crystal  case  functional  remark  result
gaseous IrMeF  name: fluoro(methyl)iridium  ωB97M-V//ωB97X-D3(BJ)  a ground state's spin is unsure  change in the cation's energy on relaxing from the neutral's geometry (the cation is rearranged) -0.67 eV; change in the anion's energy on relaxing from the neutral's geometry (the anion is rearranged) -0.54 eV
ligand detachment step on RuAl(100) with Al termination (Ru(CH₃C(CH₂)CH₃)F₄* → RuF₄* + CH₃C(CH₂)CH₃*)  -  harmonic transition-state theory on RPBE//rev-vdW-DF2  only an estimate, as no saddle converged  log10 of the forward rate constant in s⁻¹ (200 °C) 7.1; log10 of the forward rate constant in s⁻¹ (300 °C) 8.4; log10 of the forward rate constant in s⁻¹ (400 °C) 9.2; log10 of the backward rate constant in s⁻¹ (300 °C, per site at unit coverages) 11.7